Calculated properties

We ran ωB97X-D3(BJ) on gaseous Hf(SiCl3)(NMe2)3 (name: tris(dimethylamido)(trichlorosilyl)hafnium) and found that its zero-point energy is 6.880 eV.

We ran ωB97X-D3(BJ) on gaseous Zn(dmp)2⁺ (doublet, cation of: bis(3-dimethylaminopropyl)zinc) and found that its zero-point energy is 9.189 eV.